Calculated properties

When a substitutional chlorine impurity (Cl_O) in an amorphous oxide of In and Ga in the atomic ratio 1:5 (averaged over sites) is calculated with HSE06 hybrid DFT (remark: a learned potential made the glass; not checked against measurements), the reaction energy of filling the O vacancy (negative if favourable) (from ½Cl2, charge 0 when empty and +1 when filled, Fermi level at the conduction band minimum) is -1.53 eV.

When N on O's site in amorphous Ga-Zn oxide (Ga:Zn = 1:1) (at an O site originally bonded to Ga at 1.86 Å, Ga at 1.87 Å, Zn at 1.93 Å) is calculated with HISS (remark: a learned potential made the glass; not checked against measurements, and a related check on crystals missed; one site in one model), the reaction energy of filling the O vacancy (negative if favourable) (from ½N2, charge 0 when empty and -1 when filled, Fermi level at the conduction band minimum) is -0.38 eV and the reaction energy of filling the O vacancy (negative if favourable) (from ½N2, charge +2 when empty and -1 when filled, Fermi level at the conduction band minimum) is -2.28 eV.

When one Cl atom replacing one O atom in amorphous In-Ga-Zn oxide (In:Ga:Zn atomic ratio 1:1:2) (O site, defect-free cell: d(O–Zn) = 1.98, 2.13 Å, d(O–In) = 2.11, 2.21 Å) is calculated with HSE06 (relaxed in HSE06) (remark: a learned potential made the glass; not checked against measurements; one site in one model; includes a lasting rearrangement of the glass), the reaction energy of filling the O vacancy (negative if favourable) (from ½Cl2, charge +2 when empty and +1 when filled, Fermi level at the conduction band minimum) is -2.11 eV.